We ran r2SCAN+rVV10 on Gd-doped polar orthorhombic HfO₂ (Pca2₁) with Gd on 6.25% of cation sites and charge-compensating vacancies on 1.56% of O sites ((001) growth plane, 0% biaxial strain, disorder represented by a single quasi-random Hf₃₀Gd₂O₆₃ supercell) and found that its average Bader charge of Gd is 2.20 e, its average Bader charge of Hf is 2.73 e and its average Bader charge of O is -1.37 e.
When a Cl atom (bonded to Si of the surface) of reacted TaCl5 (split into Cl3Ta (on Co and Si), Cl (on Si) and Cl (on Co and Si)) on uncovered (111) face of CoSi₂ with a terminal silicon–cobalt–silicon trilayer (θ = 0.91 nm⁻²) is calculated with PBEsol ΔSCF on r2SCAN+rVV10 geometries (remark: its lab check passed, but had no case like this; other products may be lower), the Cl 2p3/2 binding energy (referenced to the Fermi level, calibrated to one measured line) is 198.43 eV.
When a Te-for-C substitution (TeC) in 3C-SiC (q = +1, 1 unpaired spin, defect density 1e20 cm⁻³, without phonon-carrier scattering) is calculated with PBEsol (partly with r2SCAN force constants) + T-matrix and Boltzmann transport (remark: the same calculation in r2SCAN missed its lab check on dopants that give free carriers; leaves out scattering by the defect's spin or reorientation; may not be converged in the phonon mesh), the κL (300 K, defect mass perturbation only) is 175 W/(m·K).
When an isolated pair of neutral F and Ru atoms (lowest electronic state found, head-on collision, by centre-of-mass energy) is calculated with scalar-relativistic MP2 (remark: not checked against measurements), the distance of closest approach at 1000 eV is 0.4612 angstrom and the distance of closest approach at 3000 eV is 0.3014 angstrom.